According to DFT-r2SCAN, Ba2PtCu [R3m] has an average DOS within approximately ±0.2 eV of the Fermi level of 0.833 states/eV per atom and an average Fermi velocity of 3.431 10⁵ m/s. According to DFT-r2SCAN, Mn8Sn [I4/mmm, #139] has an average DOS within approximately ±0.2 eV of the Fermi level of 1.002 states/eV per atom. At the DFT-HSE06 level, orthorhombic Ti3Sn (-3% biaxial strain in the (001) plane) shows an average DOS within approximately ±0.2 eV of the Fermi level of 0.607 states/eV per atom, an energy relative to the unstrained structure of 28.95 meV atom⁻¹ and an average of the two in-plane principal stresses (tension taken as positive) of -9.329 GPa. At the DFT-HSE06 level, ScPdNS [P4/mmm, #123] (on the lattice of ScNiNS) shows an average DOS within approximately ±0.2 eV of the Fermi level of 0.175 states/eV per atom and an average Fermi velocity of 12.14 10⁵ m/s. According to OFR2, Ba2SnBi2 [Immm, #71] has an average DOS within approximately ±0.2 eV of the Fermi level of 0.479 states/eV per atom. According to DFT-HSE06, TaCr5 [Cmmm, #65] (on the lattice of VCr5) has an average DOS within approximately ±0.2 eV of the Fermi level of 0.415 states/eV per atom. At the DFT-r2SCAN level, FeCo7 [Fmmm, #69] shows an average DOS within approximately ±0.2 eV of the Fermi level of 0.620 states/eV per atom, a spin polarization near the Fermi level of -58.56 %, a maximum site-projected spin moment of 2.862 μ_B and a structural energy difference relative to the Fm-3m form of 5.47 meV atom⁻¹. At the r²SCAN+SOC level, AuIn2 [Fm-3m] (+0.75% uniaxial strain along [111]) shows an average DOS within approximately ±0.2 eV of the Fermi level of 0.327 states/eV per atom, an average Fermi velocity of 11.52 10⁵ m/s, an energy relative to the unstrained structure of 0.043 meV atom⁻¹ and a uniaxial stress (+ tensile, − compressive) of 0.308 GPa. At the BLYP level, Ni3Sn [Pmmn, #59] shows an average DOS within approximately ±0.2 eV of the Fermi level of 0.633 states/eV per atom. At the DFT-PBEsol level, VPb [P2_13, #198] shows an average DOS within approximately ±0.2 eV of the Fermi level of 0.814 states/eV per atom. At the SCAN level, Y3PtCd2 [P-3m1] shows an average DOS within approximately ±0.2 eV of the Fermi level of 0.552 states/eV per atom. At the AM05 level, La3Cu2Zn4 [C2/m, #12] (+3.6% shear strain between [100] and [010]) shows an average DOS within approximately ±0.2 eV of the Fermi level of 0.839 states/eV per atom. According to DFT-r2SCAN, Pd2CuSn [P4/mmm, #123] has an average DOS within approximately ±0.2 eV of the Fermi level of 0.382 states/eV per atom, an average Fermi velocity of 7.124 10⁵ m/s, a modulus of rigidity (Hill average) of 50.08 GPa, an isotropic Young's modulus in the Voigt–Reuss–Hill (VRH) scheme of 135.7 GPa, a second-order elastic constant C11 of 201.3 GPa and a second-order elastic constant C12 of 128.0 GPa. According to DFT (LDA), MnFe4Pd2Ni [P4/mmm, #123] has an average DOS within approximately ±0.2 eV of the Fermi level of 0.881 states/eV per atom, a spin polarization near the Fermi level of -37.75 % and a maximum site-projected spin moment of 3.053 μ_B. At the AM05 level, LiZrCu4 [F-43m, #216] shows an average DOS within approximately ±0.2 eV of the Fermi level of 0.595 states/eV per atom. At the DFT-PBEsol level, YRuIr [Imma, #74] (-2.4% biaxial strain in the (001) plane) (remark: doubtful: the average over energy may be far from the value at the Fermi level itself, and can even change the other way) shows an average DOS within approximately ±0.2 eV of the Fermi level of 0.937 states/eV per atom. At the DFT-PBEsol level, Hf2RhZn3 [P4mm] shows an average DOS within approximately ±0.2 eV of the Fermi level of 0.666 states/eV per atom. According to DFT-PBEsol, ZrNb2Ti3Ge2Si [Amm2, #38] (+1.2% biaxial strain in the (010) plane) has an average DOS within approximately ±0.2 eV of the Fermi level of 0.351 states/eV per atom, an energy relative to the unstrained structure of 4.254 meV atom⁻¹ and an average of the two in-plane principal stresses (tension taken as positive) of 3.438 GPa. At the rev-vdW-DF2 level, ScGe2 [Cmcm] (-1.6% biaxial strain in the (001) plane) shows an average DOS within approximately ±0.2 eV of the Fermi level of 0.388 states/eV per atom. According to WC, Ru3CoAl4 [Cmmm, #65] has an average DOS within approximately ±0.2 eV of the Fermi level of 0.719 states/eV per atom. According to DFT-HSE06, Pd3In2Sn3 [R-3m, #166] (at 20 GPa) has an average DOS within approximately ±0.2 eV of the Fermi level of 0.315 states/eV per atom. At the DFT-r2SCAN level, Mn4GaZn [Cmmm, #65] shows an average DOS within approximately ±0.2 eV of the Fermi level of 0.928 states/eV per atom. At the OFR2 level, LiMoPO [Pmma, #51] (+2.4% biaxial strain in the (100) plane, other dimensions held) shows an average DOS within approximately ±0.2 eV of the Fermi level of 0.640 states/eV per atom, an energy relative to the unstrained structure of 10.10 meV atom⁻¹ and an average of the two in-plane principal stresses (tension taken as positive) of 3.861 GPa. According to DFT-r2SCAN, Ti2HfMoC4 [C2/m, #12] has an average DOS within approximately ±0.2 eV of the Fermi level of 0.320 states/eV per atom, a modulus of rigidity (Hill average) of 201.6 GPa, an isotropic Young's modulus in the Voigt–Reuss–Hill (VRH) scheme of 487.1 GPa, a VRH Poisson's ratio of 0.208, a polycrystalline longitudinal sound velocity of 8.212 km s⁻¹ and a v_t (polycrystal) of 4.987 km s⁻¹. According to optB88-vdW, TiB [Pnma] has an average DOS within approximately ±0.2 eV of the Fermi level of 0.530 states/eV per atom. According to DFT-r2SCAN, CuMo8 [I4/mmm, #139] (+1.5% uniaxial strain along [110], other dimensions held) has an average DOS within approximately ±0.2 eV of the Fermi level of 0.743 states/eV per atom, an energy relative to the unstrained structure of 3.644 meV atom⁻¹ and a uniaxial stress (+ tensile, − compressive) of 5.005 GPa. According to SCAN+rVV10, NbWMo [Cmme, #67] (at 16 GPa) has an average DOS within approximately ±0.2 eV of the Fermi level of 0.453 states/eV per atom. According to DFT-r2SCAN, ScPt2Ga7 [I4/mmm] (-1.2% biaxial strain in the (110) plane) has an average DOS within approximately ±0.2 eV of the Fermi level of 0.258 states/eV per atom and an average of the two in-plane principal stresses (tension taken as positive) of -1.800 GPa. At the DFT-PBEsol level, Pt4Mn3Fe [I4/mmm, #139] (on the lattice of Ni4Mn3Fe) shows an average DOS within approximately ±0.2 eV of the Fermi level of 1.233 states/eV per atom, a spin polarization near the Fermi level of 20.24 %, a modulus of rigidity (Hill average) of 166.9 GPa, an isotropic Young's modulus in the Voigt–Reuss–Hill (VRH) scheme of 449.6 GPa, a second-order elastic constant C11 of 624.4 GPa and a second-order elastic constant C12 of 428.1 GPa. At the mBEEF level, BaAg2 [P6/mmm, #191] shows an average DOS within approximately ±0.2 eV of the Fermi level of 0.376 states/eV per atom and an average Fermi velocity of 6.586 10⁵ m/s. At the v2-sregTM level, MoIrRh3Ni3 [P-4m2, #115] shows an average DOS within approximately ±0.2 eV of the Fermi level of 1.575 states/eV per atom. At the DFT-HSE06 level, Sr2SnP2 [Immm, #71] shows an average DOS within approximately ±0.2 eV of the Fermi level of 0.218 states/eV per atom.